At the rev-vdW-DF2 level, the reaction MoH2(cyclo[CCHCHCHCH])(Cp)* → MoH2(Cp)* + cyclo[CCHCHCHCH]* on Mo(111) shows a transition-state Mo–C bond length for the bond being broken of 2.37 Å, a TS imaginary mode frequency with a frozen slab (absolute value) of 86 cm-1, a q_ads(TS), net Bader charge of -1.72 e and a ΔZPE‡ (forward) of 0.02 eV.